| formula | symmetry | theory | remark | highest Γ-point phonon frequency [cm⁻¹] |
|---|---|---|---|---|
| HfZn8 | I4/mmm | GGA-PBEsol | without LO-TO splitting | 194 |